Hf2Si3C5 (space group P3m1), neutral Si vacancy (V_Si) (site 3 of 3), 30-atom supercell, referenced to the pure elements | GGA-PBEsol | formation energy 7.23 eV